Calculated properties

| crystal | system | method | remark | isotropic hyperfine parameter for ⁶⁹Ga [MHz] | gallium-69 principal hyperfine value of least magnitude [MHz] | ⁶⁹Ga hyperfine principal value (intermediate in magnitude) [MHz] | principal ⁶⁹Ga HFCC (largest in magnitude) [MHz] |
|---|---|---|---|---|---|---|---|
| InGaZnO$_{4}$ (amorphous, low density, 5.24 g/cm³) | Ga atom (neighbours O at 1.81, 1.84, 1.85 and 1.88 Å; nearest metal Ga at 3.04 Å; 4.34 Å from the defect) at an O vacancy (charge +1; the missing O was bonded to 2 Ga and 1 Zn; nearest metals Ga at 1.7 Å, Ga at 1.8 Å, Zn at 3.3 Å, Ga at 3.9 Å and In at 3.9 Å) | DFT (r2SCAN) | not checked against measurements; a learned potential made the glass; this method's Ga and In couplings were 30 to 70% too small in two measured radicals; the isotropic part lacks core polarization; this form is never the stable one in HSE06 | 94.0 | 91.0 | 91.0 | 101 |
| amorphous gallium zinc oxide with an atomic Ga:Zn ratio of 5:1 | Ga atom (neighbours O at 1.84, 1.86, 1.86 and 1.97 Å; nearest metal Ga at 2.85 Å; 4.83 Å from the defect) at an O vacancy (charge +1; the missing O was bonded to 3 Ga; nearest metals Ga at 1.8 Å, Ga at 2.1 Å, Ga at 2.6 Å, Ga at 3.1 Å and Ga at 3.1 Å) | DFT (r2SCAN) | not checked against measurements; a learned potential made the glass; this method's Ga and In couplings were 30 to 70% too small in two measured radicals; the isotropic part lacks core polarization; this form is never the stable one in HSE06 | 27.7 | 25.8 | 26.4 | 31.0 |
| non-crystalline Ga$_{2}$O$_{3}$ | Ga atom (neighbours O at 1.91, 1.98, 2.01, 2.03 and 2.29 Å; nearest metal Ga at 2.81 Å; 1.71 Å from the defect) with the most spin in its sphere at an O vacancy (charge +1; the missing O was bonded to 3 Ga; nearest metals Ga at 1.7 Å, Ga at 2.0 Å, Ga at 2.8 Å, Ga at 3.1 Å and Ga at 3.4 Å) | DFT (r2SCAN) | not checked against measurements; a learned potential made the glass; it may ionize in a larger cell; this method's Ga and In couplings were 30 to 70% too small in two measured radicals; the isotropic part lacks core polarization; this form is never the stable one in HSE06 | 1680 | 1645 | 1646 | 1748 |